First-principles data

formula, space group, functional, result
Y4Mg3Zn, P4/mmm, r2SCAN meta-GGA, colour CIELAB (L*) 78; colour CIELAB (a*) 1; colour CIELAB (b*) 1; colour CIELAB (C*) 2
Br₆FePd, C2/m, r²SCAN+U+rVV10, energy above hull 62 meV/atom; density 5.11 g/cm³
Chevrel phase CeMo₆S₈, -, r2SCAN meta-GGA, net magnetic moment 0.00 μB per atom
FrCaBr3, Pm-3m, r²SCAN+rVV10, distance to the next valence band 0.00 eV
C₁₀H₁₃AgO₂S₂, P1̄, r²SCAN+rVV10, nearest neighbours (H–C) 1.08 Å; nearest neighbours (C–O) 1.26 Å; nearest neighbours (C–C) 1.39 Å; nearest neighbours (C–S) 1.80 Å; nearest neighbours (Ag–O) 2.27 Å
GaInPt₂, P2₁/m, r2SCAN meta-GGA, states at the Fermi level per eV per atom of its element (Pt 5d) 0.14; states at the Fermi level per eV per atom of its element (In 5s) 0.072; states at the Fermi level per eV per atom of its element (In 5p) 0.23; states at the Fermi level per eV per atom of its element (Ga 4s) 0.078; states at the Fermi level per eV per atom of its element (Ga 4p) 0.23
HP-B₃O₅Rb, -, r²SCAN shifted to the HSE06 gap, refractive index at long wavelengths 1.60; electronic permittivity 2.56; refractive index at 589 nm 1.61; birefringence at long wavelengths 0.066; birefringence at 589 nm 0.067; Abbe number 93
SrMg4Ir2, P42/mnm, r2SCAN meta-GGA, mean interband ε2 from 800 to 2500 nm 29
LaNOSr, P4/mmm, r2SCAN meta-GGA, formation energy -2.21 eV per atom
FInO, Pbcm, r2SCAN meta-GGA, "electrons per atom (filled shells, In 5s) 0.5; band centre from the valence band top (filled shells, In 5s) -5.04 eV; electrons per atom (filled shells, In 5p) 0.6; band centre from the valence band top (filled shells, In 5p) -3.46 eV; electrons per atom (filled shells, O 2p) 4.9; band centre from the valence band top (filled shells, O 2p) -2.05 eV"
CaGaLaMg, F4̄3m, r2SCAN meta-GGA, colour CIELAB (L*) 85; colour CIELAB (a*) -5; colour CIELAB (b*) -2; colour CIELAB (C*) 5
Ga₆Pd₅Y₃, Pmmn, r2SCAN meta-GGA, "electrons per atom (filled shells, Y 4d) 2.0; band centre from the Fermi level (filled shells, Y 4d) -2.67 eV; electrons per atom (filled shells, Pd 4d) 9.2; band centre from the Fermi level (filled shells, Pd 4d) -3.57 eV; electrons per atom (filled shells, Ga 4s) 1.1; band centre from the Fermi level (filled shells, Ga 4s) -6.80 eV"
InTi₆Zn, P4/mmm, r2SCAN meta-GGA, reflectance (450 nm) 51 %; reflectance (550 nm) 54 %; reflectance (633 nm) 58 %; reflectance (650 nm) 58 %
Bi₃MgPd₄Sr₂, P4̄m2, r²SCAN+rVV10, states at the Fermi level per eV per atom of its element (Sr 4d) 0.40; states at the Fermi level per eV per atom of its element (Pd 4d) 0.29; states at the Fermi level per eV per atom of its element (Bi 6s) 0.047; states at the Fermi level per eV per atom of its element (Bi 6p) 0.54
CaFe2Ga, Pmma, r2SCAN meta-GGA, log moment slope with log volume 0.68; hydrostatic bulk modulus 55.7 GPa
Ag2AuZn6, C2/m, r2SCAN meta-GGA, absorption of a small sphere in water (400 to 700 nm) 15 μm²/μm³; absorption of a small sphere in water (700 to 1350 nm) 1.8 μm²/μm³
AuIr₄La₂Sb₃, P4̄m2, r2SCAN meta-GGA, absorption of a small sphere in water (400 to 700 nm) 14 μm²/μm³; absorption of a small sphere in water (700 to 1350 nm) 5.4 μm²/μm³
Ge₂HfSb₂Ti, P4mm, r2SCAN meta-GGA, "electrons per atom (filled shells, Ge 4p) 2.8; band centre from the Fermi level (filled shells, Ge 4p) -3.38 eV; electrons per atom (filled shells, Sb 5s) 1.6; band centre from the Fermi level (filled shells, Sb 5s) -9.31 eV; electrons per atom (filled shells, Sb 5p) 3.4; band centre from the Fermi level (filled shells, Sb 5p) -2.93 eV"
NaPaSSe₂, Cmcm, r²SCAN+rVV10, energy above hull 42 meV/atom; cohesive energy 4.85 eV/atom; density 5.65 g/cm³; formation energy with spin-orbit coupling -1.569 eV/atom
CaPdSc, P4/nmm, r2SCAN meta-GGA, absorption of a small sphere in water (400 to 700 nm) 30 μm²/μm³; absorption of a small sphere in water (700 to 1350 nm) 6.1 μm²/μm³
BiS₆Tl₃Y₂, C2/m, r²SCAN+rVV10, "electrons per atom (filled shells, Tl 6s) 1.9; band centre from the valence band top (filled shells, Tl 6s) -4.56 eV; electrons per atom (filled shells, Tl 6p) 0.9; electrons per atom (filled shells, Y 4d) 1.7; electrons per atom (filled shells, Bi 6s) 2.0; band centre from the valence band top (filled shells, Bi 6s) -10.23 eV"
Au₃Cu, I4/mmm, r2SCAN meta-GGA, interband ε2 (0.5 eV) 112; interband ε2 (0.75 eV) 23; interband ε2 (1 eV) 8.0; interband ε2 (1.25 eV) 3.8; interband ε2 (1.5 eV) 2.1; interband ε2 (2 eV) 6.0
CaO₄V₂, R3m, r²SCAN+U, "electrons per atom (filled shells, V 3d) 3.1; band centre from the valence band top (filled shells, V 3d) -2.45 eV; electrons per atom (filled shells, O 2p) 5.1; band centre from the valence band top (filled shells, O 2p) -4.22 eV"
MAX-phase CGaTa₂, -, r2SCAN meta-GGA, absorption of a small sphere in water (400 to 700 nm) 12 μm²/μm³; absorption of a small sphere in water (700 to 1350 nm) 5.6 μm²/μm³